We ran DFT-r2SCAN on Cu1 K2 O7 P2 (P-42<sub>1</sub>m, tetragonal) and found that its C11 is 136 GPa, its C12 is 48.9 GPa, its C13 is 25.0 GPa, its C33 is 59.0 GPa, its C44 is 20.3 GPa and its C66 is 46.2 GPa.
We ran DFT-r2SCAN on Mg<sub>2</sub>Fe<sub>12</sub>P<sub>7</sub> (magnesium iron phosphide) (Pm, monoclinic) and found that its mean Bader atomic volume of magnesium is 5.5 Å3, its mean Bader atomic volume of iron is 10.8 Å3 and its mean Bader atomic volume of phosphorus is 17.0 Å3.
When Ca4 Na3 O15 P3 Te1 (P6<sub>3</sub>, hexagonal) is calculated with r2SCAN shifted to the HSE06 gap, the direct absorption edge (α = 1 μm⁻¹) is 6.26 eV, the theoretical absorption threshold measured from the band-gap energy is 0.00 eV, the direct absorption edge (α = 10 μm⁻¹) is 6.75 eV, the coefficient of direct absorption for 589 nm light is 0.00 per μm and the η<sub>max</sub> of an ideal 0.5 μm thick solar cell (direct transitions only) is 0.0 %.
When Na<sub>3</sub>ScF<sub>6</sub> (sodium scandium fluoride) (P2<sub>1</sub>/c, monoclinic) is calculated with DFT-r2SCAN, the splitting of the top two valence bands is 0.00 eV.